{"compound": "hydrogen interstitial defect in amorphous In-Ga-Zn oxide of metal composition In:Ga:Zn = 2:1:2", "system": "simulation cell of 161 atoms, sample ID 5", "method": "r²SCAN + transition-state theory", "remark": "a learned potential made the glass; not checked against measurements", "hydrogen/deuterium diffusion coefficient ratio, DH/DD, at 100 °C": 1.7, "hydrogen/deuterium diffusion coefficient ratio, DH/DD, at 200 °C": 1.5, "hydrogen/deuterium diffusion coefficient ratio, DH/DD, at 300 °C": 1.5, "hydrogen/deuterium diffusion coefficient ratio, DH/DD, at 400 °C": 1.4}